DFT results

Ga7PAs6 (R3m), neutral gallium vacancy defect (site 7 of 7), 42-atom supercell, referenced to the pure elements; r2SCAN+rVV10+SOC (remark: doubtful: it includes the strain energy of another functional's geometry); formation energy E_f 3.69 eV
Ba4SnP (P4/mmm), neutral phosphorus vacancy defect, 24-atom supercell, referenced to the pure elements; PET-OMat-S (machine-learned potential); formation energy E_f 3.13 eV
Cs2NiP2S6 (P21/c), neutral phosphorus antisite on the nickel site, 44-atom supercell, referenced to the pure elements; GGA-PBEsol; formation energy E_f 1.02 eV
Zr2MoN3 (C2/m), neutral molybdenum vacancy defect, 36-atom supercell, referenced to the pure elements; GGA-PBEsol; formation energy E_f 1.32 eV
Ca3Au8Sn3 (P-1), neutral tin antisite on the calcium site (next to 12 Au and 4 Sn), 28-atom supercell, referenced to the pure elements; SevenNet-0 (machine-learned potential); formation energy E_f 2.16 eV
TiPt6Sn (P4/mmm), neutral platinum antisite on the tin site, 32-atom supercell, referenced to the pure elements; optPBE-vdW (remark: doubtful: it includes the strain energy of another functional's geometry); formation energy E_f 0.97 eV
Mg9AgIn2 (P4/mmm), neutral silver antisite on the indium site, 48-atom supercell, referenced to the pure elements; mBEEF (remark: doubtful: it includes the strain energy of another functional's geometry); formation energy E_f 0.03 eV
Ta4AlSi (P4/mcc), neutral boron interstitial, 24-atom supercell, referenced to the pure elements; DFT-LDA (remark: doubtful: it includes the strain energy of another functional's geometry); formation energy E_f 0.42 eV
Cu6BiO8 (Fm-3m), neutral oxygen self-interstitial, 30-atom supercell, referenced to the pure elements; DFT-LDA (remark: doubtful: it includes the strain energy of another functional's geometry); formation energy E_f 0.61 eV
WP2 (C2/m), neutral P interstitial, 36-atom cell, W-rich; HSE (remark: doubtful: it includes the strain energy of another functional's geometry); formation energy E_f 5.03 eV
BaCaZn2Ge2 (P-3m1), neutral zinc vacancy defect, 24-atom supercell, referenced to the pure elements; PET-OMAD-S (machine-learned potential); formation energy E_f 1.31 eV
BaTiV2O8 (C2/m), neutral vanadium antisite on the titanium site, 48-atom supercell, referenced to the pure elements; BEEF-vdW (remark: doubtful: it includes the strain energy of another functional's geometry); formation energy E_f 2.38 eV
Nb5W4Al (P4/mmm), neutral tungsten vacancy defect (14-fold site), 40-atom supercell, referenced to the pure elements; HSE (remark: doubtful: it includes the strain energy of another functional's geometry); formation energy E_f 3.12 eV
AuCu7 (Fm-3m), neutral gold vacancy defect, Cu-rich environment, 32 atoms per supercell; GGA-PBEsol; formation energy E_f 1.50 eV
PtNi3Si5 (P3m1), neutral nickel vacancy defect (next to 4 Si), 36-atom supercell, referenced to the pure elements; r²SCAN; formation energy E_f 0.67 eV
AgInBi (F-43m), neutral silver antisite on the indium site, 24-atom supercell, referenced to the pure elements; MS-B86bl (remark: doubtful); formation energy E_f 0.25 eV
Mn4Co8GaSi3 (R-3m), neutral Co vacancy (site 3 of 4), 48-atom cell, from the pure elements; GGA-PBEsol; formation energy E_f 0.92 eV
RbK2IrH6 (Fm-3m), neutral rubidium antisite on the potassium site, 30-atom supercell, referenced to the pure elements; GGA-PBEsol; formation energy E_f 0.03 eV
HgZn3STe3 (P3m1), neutral zinc vacancy defect (next to 3 S and 1 Te), 32-atom supercell, referenced to the pure elements; MS0 (remark: doubtful: it includes the strain energy of another functional's geometry); formation energy E_f 1.72 eV
Rb2Na3Br5 (C2/m), neutral bromine vacancy defect (next to 4 Na), 30-atom supercell, referenced to the pure elements; r²SCAN; formation energy E_f 4.41 eV
Pb4Sn3S7 (Cm), neutral Pb vacancy (site 3 of 4), 42-atom cell, from the pure elements; GGA-PBEsol; formation energy E_f 1.53 eV
Sr2Pt2GaAl (C2/c), neutral Ga vacancy, 24-atom cell, from the pure elements; HSE (remark: doubtful: it includes the strain energy of another functional's geometry); formation energy E_f 1.48 eV
LaZrPd6 (P4/mmm), neutral palladium vacancy defect (next to 4 La and 8 Pd), 32-atom supercell, referenced to the pure elements; OFR2 (remark: doubtful: it includes the strain energy of another functional's geometry); formation energy E_f 1.36 eV
CaAu4Al8Si (P4mm), neutral gold vacancy defect (site 1 of 4), 28-atom supercell, referenced to the pure elements; HSE (remark: doubtful: it includes the strain energy of another functional's geometry); formation energy E_f 2.83 eV